DFT results

Formula & Space group & Case & Theory & Remark & Result \\
\hline
Ru$_{2}$Al$_{3}$ & I4/mmm, tetragonal & N$_\text{i}$ migration & r²SCAN & not checked against measurements; reaching this path from the most stable site may cost more & classical (001) in-plane migration barrier (no ZPE) 1.38 eV; energy barrier to diffusion parallel to the (001) plane including zero-point vibrational energy 1.35 eV \\
TiSi2 & Fddd & N migration by the interstitial mechanism, with a the shortest axis and c the longest & PBEsol on rescaled r²SCAN geometries & not checked against measurements & classical (001) in-plane migration barrier (no ZPE) 0.89 eV; E$_{m}$ in the (001) plane (incl. r2SCAN ZPE) 0.85 eV \\